First-principles data

r²SCAN gives Ca₂MgIn₂ (P4/mbm) a (ρλ)_max (worst transport axis) of 18.1 ×10⁻¹⁶ Ω m².
r²SCAN gives Ag₅BiS₆ (C2/m) a (ρλ)_max (worst transport axis) of 78.4 ×10⁻¹⁶ Ω m².
r2SCAN+rVV10 predicts that La₄Zn₃Bi₈ (I4̄2m) has a (ρλ)_max (worst transport axis) of 185 ×10⁻¹⁶ Ω m².
r²SCAN predicts that Pd₃In₂P (Cmcm) has a (ρλ)_max (worst transport axis) of 18.5 ×10⁻¹⁶ Ω m².